Computed values

| crystal | space group | theory | cell volume per atom [Å^3/atom] |
|---|---|---|---|
| SrPd2As2P2 | Immm | vdW-DF-C09 | 21.4 |
| Sn2Ge8Se5STe4 | Amm2 | r2SCAN | 25.6 |